We ran optB88-vdW//rev-vdW-DF2 on the reaction TiBr4* + Si* → TiBr3* + SiBr* on Si-terminated C54-TiSi2(111) (remark: the same calculation in rev-vdW-DF2 missed its lab check; the surface itself rearranges; the barrier may be too low, as DFT didn't follow the whole path) and found that its transition-state energy relative to the separately adsorbed reactants is 0.41 eV.
We ran r2SCAN+rVV10//rev-vdW-DF2 on the reaction Ir(cod)(Cp)* + O* → Ir(Cp)* + cyclo[CH(O)CH2CH2CHCHCH2CH2CH]* on Ir(111) (cod: 1,5-cyclooctadiene) (remark: the same calculation in rev-vdW-DF2 missed its lab check; the path may rise further; only an estimate, as no saddle converged) and found that its transition-state energy relative to the separately adsorbed reactants is 0.18 eV.
We ran r2SCAN+rVV10//rev-vdW-DF2 on the elementary step CH2CHCHCH2* + O* → CH2CHCCH2* + OH* on Ru(10-15) (remark: the same calculation in rev-vdW-DF2 missed its lab check) and found that its transition-state energy relative to the separately adsorbed reactants is 2.11 eV.
When the elementary step CH3CH* + O* → CH2CH* + OH* on Rh(211) is calculated with RPBE//rev-vdW-DF2, the transition-state energy relative to the separately adsorbed reactants is 1.45 eV.